Relaxed structures from a DFT study of these cases, among others:
- a bilayer of α-In2Se3-type Al2Se3 (fourfold side up) on α-In2Se3-type Al2Se3 (fourfold side down) in AbBcA BcAaB stacking; sites lettered from the bottom, anions in capitals
- a bilayer of α-In2Se3-type Al2Se3 (fourfold side up) on α-In2Se3-type Al2Se3 (fourfold side down) in AbBcA CaBbC stacking; sites lettered from the bottom, anions in capitals
- a bilayer of α-In2Se3-type Al2Se3 (fourfold side up) on α-In2Se3-type Al2Se3 (fourfold side down) midway between AbBcA BcAaB and AbBcA CaBbC stacking; sites lettered from the bottom, anions in capitals
- a bilayer of α-In2Se3-type Al2Se3 (fourfold side up) on α-In2Se3-type Al2Se3 (fourfold side down) in AbBcA AbCcA stacking; sites lettered from the bottom, anions in capitals
- a bilayer of α-In2Se3-type Al2Se3 (fourfold side up) on α-In2Se3-type Al2Se3 (fourfold side down) sliding from AbBcA BcAaB to AbBcA CaBbC stacking; sites lettered from the bottom, anions in capitals
- a bilayer of α-In2Se3-type Al2Se3 (fourfold side up) on α-In2Se3-type Al2Se3 (fourfold side down) with its upper layer shifted 1/6 of the cell's long diagonal from AbBcA AbCcA stacking; sites lettered from the bottom, anions in capitals
- a bilayer of α-In2Se3-type Al2Se3 (fourfold side up) on α-In2Se3-type Al2Se3 (fourfold side down) with its upper layer shifted 5/12 of the cell's long diagonal from AbBcA AbCcA stacking; sites lettered from the bottom, anions in capitals
- a bilayer of α-In2Se3-type Al2Se3 (fourfold side up) on α-In2Se3-type Al2Se3 (fourfold side down) with its upper layer shifted 7/12 of the cell's long diagonal from AbBcA AbCcA stacking; sites lettered from the bottom, anions in capitals

They can include metastable forms, forms that only their symmetry keeps from distorting, and reference structures, such as a clean host or a free molecule. Many lattices were held, and may come from another functional.

A free-standing sheet (4 Al and 6 Se atoms), relaxed in r2SCAN+rVV10:
10
Lattice="3.2459 -1.874 0 3.2459 1.874 0 0 0 30" pbc="T T F"
Se 0 0 6.824
Al 2.164 0 7.939
Se 2.164 0 10.24
Al 4.328 0 11.825
Se 0 0 13.032
Se 0 0 16.968
Al 2.164 0 18.175
Se 4.328 0 19.76
Al 4.328 0 22.061
Se 0 0 23.176

A free-standing sheet (4 Al and 6 Se atoms), relaxed in r2SCAN+rVV10 with the layers' lateral shift held:
10
Lattice="3.2459 -1.874 0 3.2459 1.874 0 0 0 30" pbc="T T F"
Se 0.055 0 6.98
Al 2.218 0 8.094
Se 2.154 0 10.394
Al 4.281 0 11.981
Se 6.44 0 13.187
Se 1.134 0 16.813
Al 3.293 0 18.019
Se 5.42 0 19.606
Al 5.356 0 21.906
Se 1.027 0 23.02

A free-standing sheet (4 Al and 6 Se atoms), relaxed in r2SCAN+rVV10:
10
Lattice="3.2459 -1.874 0 3.2459 1.874 0 0 0 30" pbc="T T F"
Se 0 0 7.142
Al 2.164 0 8.256
Se 2.164 0 10.558
Al 4.328 0 12.144
Se 0 0 13.35
Se 2.164 0 16.65
Al 4.328 0 17.856
Se 0 0 19.442
Al 0 0 21.744
Se 2.164 0 22.858

A free-standing sheet (4 Al and 6 Se atoms), relaxed in r2SCAN+rVV10 with the layers' lateral shift held:
10
Lattice="3.2459 -1.874 0 3.2459 1.874 0 0 0 30" pbc="T T F"
Se 6.47 0 7.089
Al 2.142 0 8.204
Se 2.168 0 10.505
Al 4.347 0 12.093
Se 0.021 0 13.3
Se 2.684 0 16.7
Al 4.85 0 17.907
Se 0.537 0 19.495
Al 0.563 0 21.796
Se 2.727 0 22.911

A free-standing sheet (4 Al and 6 Se atoms), relaxed in r2SCAN+rVV10 with the layers' lateral shift held:
10
Lattice="3.2459 -1.874 0 3.2459 1.874 0 0 0 30" pbc="T T F"
Se 6.485 0 7.069
Al 2.157 0 8.183
Se 2.165 0 10.484
Al 4.334 0 12.071
Se 0.008 0 13.277
Se 3.238 0 16.723
Al 5.404 0 17.929
Se 1.081 0 19.516
Al 1.089 0 21.817
Se 3.253 0 22.931

A free-standing sheet (4 Al and 6 Se atoms), relaxed in r2SCAN+rVV10 with the layers' lateral shift held:
10
Lattice="3.2459 -1.874 0 3.2459 1.874 0 0 0 30" pbc="T T F"
Se 0.011 0 7.075
Al 2.175 0 8.19
Se 2.161 0 10.491
Al 4.319 0 12.078
Se 6.482 0 13.284
Se 3.797 0 16.716
Al 5.96 0 17.922
Se 1.626 0 19.509
Al 1.612 0 21.81
Se 3.776 0 22.925

A free-standing sheet (4 Al and 6 Se atoms), relaxed in r2SCAN+rVV10:
10
Lattice="3.2459 -1.874 0 3.2459 1.874 0 0 0 30" pbc="T T F"
Se 0 0 7.129
Al 2.164 0 8.243
Se 2.164 0 10.544
Al 4.328 0 12.128
Se 0 0 13.333
Se 4.328 0 16.667
Al 0 0 17.872
Se 2.164 0 19.456
Al 2.164 0 21.757
Se 4.328 0 22.871

A free-standing sheet (4 Al and 6 Se atoms), relaxed in r2SCAN+rVV10 with the layers' lateral shift held:
10
Lattice="3.2459 -1.874 0 3.2459 1.874 0 0 0 30" pbc="T T F"
Se 6.441 0 6.975
Al 2.114 0 8.089
Se 2.174 0 10.389
Al 4.372 0 11.975
Se 0.047 0 13.181
Se 5.363 0 16.819
Al 1.038 0 18.025
Se 3.236 0 19.611
Al 3.296 0 21.911
Se 5.461 0 23.025

A free-standing sheet (4 Al and 6 Se atoms), relaxed in rev-vdW-DF2:
10
Lattice="3.2604 -1.8824 0 3.2604 1.8824 0 0 0 30" pbc="T T F"
Se 0 0 6.796
Al 2.174 0 7.934
Se 2.174 0 10.258
Al 4.347 0 11.841
Se 0 0 13.071
Se 0 0 16.929
Al 2.174 0 18.159
Se 4.347 0 19.742
Al 4.347 0 22.066
Se 0 0 23.204

A free-standing sheet (4 Al and 6 Se atoms), relaxed in rev-vdW-DF2 with the layers' lateral shift held:
10
Lattice="3.2604 -1.8824 0 3.2604 1.8824 0 0 0 30" pbc="T T F"
Se 0.066 0 6.959
Al 2.239 0 8.098
Se 2.159 0 10.421
Al 4.291 0 12.005
Se 6.459 0 13.234
Se 1.149 0 16.766
Al 3.316 0 17.995
Se 5.448 0 19.579
Al 5.368 0 21.902
Se 1.02 0 23.041

A free-standing sheet (4 Al and 6 Se atoms), relaxed in rev-vdW-DF2:
10
Lattice="3.2604 -1.8824 0 3.2604 1.8824 0 0 0 30" pbc="T T F"
Se 0 0 7.136
Al 2.174 0 8.274
Se 2.174 0 10.599
Al 4.347 0 12.181
Se 0 0 13.41
Se 2.174 0 16.59
Al 4.347 0 17.819
Se 0 0 19.401
Al 0 0 21.726
Se 2.174 0 22.864

A free-standing sheet (4 Al and 6 Se atoms), relaxed in rev-vdW-DF2 with the layers' lateral shift held:
10
Lattice="3.2604 -1.8824 0 3.2604 1.8824 0 0 0 30" pbc="T T F"
Se 6.485 0 7.1
Al 2.138 0 8.238
Se 2.182 0 10.562
Al 4.377 0 12.146
Se 0.033 0 13.374
Se 2.684 0 16.626
Al 4.86 0 17.854
Se 0.535 0 19.438
Al 0.579 0 21.762
Se 2.753 0 22.9

A free-standing sheet (4 Al and 6 Se atoms), relaxed in rev-vdW-DF2 with the layers' lateral shift held:
10
Lattice="3.2604 -1.8824 0 3.2604 1.8824 0 0 0 30" pbc="T T F"
Se 6.508 0 7.055
Al 2.161 0 8.194
Se 2.176 0 10.518
Al 4.357 0 12.101
Se 0.012 0 13.33
Se 3.248 0 16.67
Al 5.424 0 17.899
Se 1.084 0 19.482
Al 1.099 0 21.806
Se 3.273 0 22.945

A free-standing sheet (4 Al and 6 Se atoms), relaxed in rev-vdW-DF2 with the layers' lateral shift held:
10
Lattice="3.2604 -1.8824 0 3.2604 1.8824 0 0 0 30" pbc="T T F"
Se 0.01 0 7.068
Al 2.183 0 8.206
Se 2.171 0 10.531
Al 4.339 0 12.114
Se 6.512 0 13.342
Se 3.812 0 16.658
Al 5.985 0 17.886
Se 1.633 0 19.469
Al 1.62 0 21.794
Se 3.794 0 22.932

A free-standing sheet (4 Al and 6 Se atoms), relaxed in rev-vdW-DF2:
10
Lattice="3.2604 -1.8824 0 3.2604 1.8824 0 0 0 30" pbc="T T F"
Se 0 0 7.092
Al 2.174 0 8.231
Se 2.174 0 10.555
Al 4.347 0 12.138
Se 0 0 13.366
Se 4.347 0 16.634
Al 0 0 17.862
Se 2.174 0 19.445
Al 2.174 0 21.769
Se 4.347 0 22.908

A free-standing sheet (4 Al and 6 Se atoms), relaxed in rev-vdW-DF2 with the layers' lateral shift held:
10
Lattice="3.2604 -1.8824 0 3.2604 1.8824 0 0 0 30" pbc="T T F"
Se 6.464 0 6.942
Al 2.118 0 8.08
Se 2.188 0 10.404
Al 4.395 0 11.988
Se 0.051 0 13.217
Se 5.383 0 16.783
Al 1.039 0 18.012
Se 3.246 0 19.596
Al 3.316 0 21.92
Se 5.49 0 23.058

A free-standing sheet (4 Al and 6 Se atoms), relaxed in optB86b-vdW:
10
Lattice="3.2573 -1.8806 0 3.2573 1.8806 0 0 0 30" pbc="T T F"
Se 0 0 6.794
Al 2.172 0 7.935
Se 2.172 0 10.258
Al 4.343 0 11.841
Se 0 0 13.072
Se 0 0 16.928
Al 2.172 0 18.159
Se 4.343 0 19.742
Al 4.343 0 22.065
Se 0 0 23.206

A free-standing sheet (4 Al and 6 Se atoms), relaxed in optB86b-vdW with the layers' lateral shift held:
10
Lattice="3.2573 -1.8806 0 3.2573 1.8806 0 0 0 30" pbc="T T F"
Se 0.066 0 6.954
Al 2.237 0 8.095
Se 2.156 0 10.417
Al 4.288 0 12.001
Se 6.454 0 13.232
Se 1.147 0 16.768
Al 3.312 0 17.999
Se 5.444 0 19.583
Al 5.364 0 21.905
Se 1.02 0 23.046

A free-standing sheet (4 Al and 6 Se atoms), relaxed in optB86b-vdW:
10
Lattice="3.2573 -1.8806 0 3.2573 1.8806 0 0 0 30" pbc="T T F"
Se 0 0 7.127
Al 2.172 0 8.268
Se 2.172 0 10.592
Al 4.343 0 12.174
Se 0 0 13.404
Se 2.172 0 16.596
Al 4.343 0 17.826
Se 0 0 19.408
Al 0 0 21.732
Se 2.172 0 22.873

A free-standing sheet (4 Al and 6 Se atoms), relaxed in optB86b-vdW with the layers' lateral shift held:
10
Lattice="3.2573 -1.8806 0 3.2573 1.8806 0 0 0 30" pbc="T T F"
Se 6.48 0 7.093
Al 2.137 0 8.233
Se 2.18 0 10.557
Al 4.372 0 12.139
Se 0.031 0 13.37
Se 2.683 0 16.63
Al 4.857 0 17.861
Se 0.535 0 19.443
Al 0.577 0 21.767
Se 2.749 0 22.907

A free-standing sheet (4 Al and 6 Se atoms), relaxed in optB86b-vdW with the layers' lateral shift held:
10
Lattice="3.2573 -1.8806 0 3.2573 1.8806 0 0 0 30" pbc="T T F"
Se 6.503 0 7.049
Al 2.16 0 8.189
Se 2.174 0 10.513
Al 4.352 0 12.096
Se 0.012 0 13.326
Se 3.246 0 16.674
Al 5.419 0 17.904
Se 1.083 0 19.487
Al 1.098 0 21.811
Se 3.269 0 22.951

A free-standing sheet (4 Al and 6 Se atoms), relaxed in optB86b-vdW with the layers' lateral shift held:
10
Lattice="3.2573 -1.8806 0 3.2573 1.8806 0 0 0 30" pbc="T T F"
Se 0.01 0 7.062
Al 2.182 0 8.202
Se 2.169 0 10.526
Al 4.335 0 12.108
Se 6.506 0 13.338
Se 3.809 0 16.662
Al 5.98 0 17.892
Se 1.632 0 19.474
Al 1.619 0 21.798
Se 3.79 0 22.938

A free-standing sheet (4 Al and 6 Se atoms), relaxed in optB86b-vdW:
10
Lattice="3.2573 -1.8806 0 3.2573 1.8806 0 0 0 30" pbc="T T F"
Se 0 0 7.087
Al 2.172 0 8.227
Se 2.172 0 10.551
Al 4.343 0 12.133
Se 0 0 13.363
Se 4.343 0 16.637
Al 0 0 17.867
Se 2.172 0 19.449
Al 2.172 0 21.773
Se 4.343 0 22.913

A free-standing sheet (4 Al and 6 Se atoms), relaxed in optB86b-vdW with the layers' lateral shift held:
10
Lattice="3.2573 -1.8806 0 3.2573 1.8806 0 0 0 30" pbc="T T F"
Se 6.457 0 6.937
Al 2.114 0 8.078
Se 2.186 0 10.401
Al 4.391 0 11.984
Se 0.052 0 13.214
Se 5.377 0 16.786
Al 1.037 0 18.016
Se 3.242 0 19.599
Al 3.314 0 21.922
Se 5.487 0 23.063

A free-standing sheet (4 Al and 6 Se atoms), relaxed in LDA:
10
Lattice="3.2142 -1.8557 0 3.2142 1.8557 0 0 0 30" pbc="T T F"
Se 0 0 6.877
Al 2.143 0 8.009
Se 2.143 0 10.311
Al 4.286 0 11.864
Se 0 0 13.084
Se 0 0 16.916
Al 2.143 0 18.136
Se 4.286 0 19.689
Al 4.286 0 21.991
Se 0 0 23.123

A free-standing sheet (4 Al and 6 Se atoms), relaxed in LDA with the layers' lateral shift held:
10
Lattice="3.2142 -1.8557 0 3.2142 1.8557 0 0 0 30" pbc="T T F"
Se 0.046 0 7.04
Al 2.188 0 8.171
Se 2.13 0 10.473
Al 4.249 0 12.027
Se 6.387 0 13.247
Se 1.113 0 16.753
Al 3.251 0 17.973
Se 5.369 0 19.527
Al 5.312 0 21.829
Se 1.026 0 22.96

A free-standing sheet (4 Al and 6 Se atoms), relaxed in LDA:
10
Lattice="3.2142 -1.8557 0 3.2142 1.8557 0 0 0 30" pbc="T T F"
Se 0 0 7.246
Al 2.143 0 8.378
Se 2.143 0 10.681
Al 4.286 0 12.234
Se 0 0 13.455
Se 2.143 0 16.545
Al 4.286 0 17.766
Se 0 0 19.319
Al 0 0 21.622
Se 2.143 0 22.754

A free-standing sheet (4 Al and 6 Se atoms), relaxed in LDA with the layers' lateral shift held:
10
Lattice="3.2142 -1.8557 0 3.2142 1.8557 0 0 0 30" pbc="T T F"
Se 6.395 0 7.21
Al 2.11 0 8.342
Se 2.152 0 10.644
Al 4.312 0 12.197
Se 0.03 0 13.418
Se 2.649 0 16.582
Al 4.795 0 17.803
Se 0.526 0 19.356
Al 0.568 0 21.658
Se 2.711 0 22.79

A free-standing sheet (4 Al and 6 Se atoms), relaxed in LDA with the layers' lateral shift held:
10
Lattice="3.2142 -1.8557 0 3.2142 1.8557 0 0 0 30" pbc="T T F"
Se 6.415 0 7.16
Al 2.129 0 8.291
Se 2.147 0 10.594
Al 4.296 0 12.147
Se 0.013 0 13.367
Se 3.201 0 16.633
Al 5.347 0 17.853
Se 1.068 0 19.406
Al 1.085 0 21.709
Se 3.228 0 22.84

A free-standing sheet (4 Al and 6 Se atoms), relaxed in LDA with the layers' lateral shift held:
10
Lattice="3.2142 -1.8557 0 3.2142 1.8557 0 0 0 30" pbc="T T F"
Se 0.008 0 7.173
Al 2.15 0 8.305
Se 2.14 0 10.608
Al 4.279 0 12.16
Se 6.422 0 13.381
Se 3.757 0 16.619
Al 5.899 0 17.84
Se 1.61 0 19.392
Al 1.6 0 21.695
Se 3.742 0 22.827

A free-standing sheet (4 Al and 6 Se atoms), relaxed in LDA:
10
Lattice="3.2142 -1.8557 0 3.2142 1.8557 0 0 0 30" pbc="T T F"
Se 0 0 7.202
Al 2.143 0 8.334
Se 2.143 0 10.637
Al 4.286 0 12.189
Se 0 0 13.409
Se 4.286 0 16.591
Al 0 0 17.811
Se 2.143 0 19.363
Al 2.143 0 21.666
Se 4.286 0 22.798

A free-standing sheet (4 Al and 6 Se atoms), relaxed in LDA with the layers' lateral shift held:
10
Lattice="3.2142 -1.8557 0 3.2142 1.8557 0 0 0 30" pbc="T T F"
Se 6.392 0 7.025
Al 2.107 0 8.156
Se 2.154 0 10.458
Al 4.316 0 12.012
Se 0.032 0 13.232
Se 5.325 0 16.768
Al 1.042 0 17.988
Se 3.204 0 19.542
Al 3.25 0 21.844
Se 5.394 0 22.975

A free-standing sheet (4 Al and 6 Se atoms), relaxed in r2SCAN+rVV10 with the layers' lateral shift held:
10
Lattice="3.2459 -1.874 0 3.2459 1.874 0 0 0 30" pbc="T T F"
Se 3.239 1.827 7.041
Al 2.157 -0.046 8.155
Se 2.165 0.009 10.455
Al 4.334 0.04 12.041
Se 3.253 -1.83 13.247
Se 3.239 0.425 16.753
Al 5.404 0.429 17.959
Se 1.081 0.459 19.545
Al 1.089 0.515 21.845
Se 3.253 0.515 22.959
